Calculated properties

SiGe3C6 (Cm); GFN1-xTB (tight binding) (remark: doubtful: the cell and its end members may not have kept one structure); ΔH_mix relative to Si2C3 (C2/m) and Ge2C3 (C2/m) 1.535 meV/atom
SiGeC3 (Cm); vdW-DF3-opt2 (remark: doubtful: it includes the strain energy of another functional's geometry); ΔH_mix relative to Si2C3 (C2/m) and Ge2C3 (C2/m) 4.724 meV/atom
Si3GeC6 (Cm); HSE06 (remark: doubtful: the cell and its end members may not have kept one structure); ΔH_mix relative to Si2C3 (C2/m) and Ge2C3 (C2/m) 5.377 meV/atom